{"formula": "reduced-density amorphous InGaZnO4 (ρ = 5.24 g cm⁻³)", "case": "Zn atom (with a share of the trapped electrons; neighbours O at 1.97, 2.09 and 2.11 Å; nearest metal Ga at 2.49 Å; 1.76 Å from the defect) at an O vacancy (charge 0; the missing O was bonded to 1 In, 1 Ga and 1 Zn; nearest metals Ga at 1.4 Å, Zn at 1.8 Å, In at 2.2 Å, Zn at 3.0 Å and In at 3.5 Å)", "xc": "DFT (r2SCAN)", "remark": "not checked against measurements; a learned potential made the glass; with the core hole its sign may differ", "initial-state Zn 1s core-level binding energy shift relative to the Zn average in the defect-free film [eV]": 0.48, "defect-induced initial-state shift in the Zn 1s binding energy of the same atom [eV]": 0.72}
{"formula": "amorphous SiO2 surface with an OH density of 4.1 nm⁻²", "case": "reaction O-H* + RuO4 → O-RuO3(OH)* at a full inhibitor layer of pivalic acid (bound by tBuCOOH + OH* → C5H9O2* + H2O; 2.8 per nm²), less one molecule per cell,, slab cell with a surface area of 1.45 nm²", "xc": "rev-vdW-DF2//r2SCAN+rVV10", "remark": "not checked against measurements; one patch of a glass that a learned potential made; the slab has a lower form", "ETS relative to the separated reactants [eV]": 0.93, "ETS − EIS, with the adsorbed state as initial state (IS) [eV]": 1.38, "change in transition-state energy on inhibition, inhibited minus uninhibited, most favourable site on each surface [eV]": 0.22, "energy of the adsorbed products relative to the separated reactants [eV]": 0.72}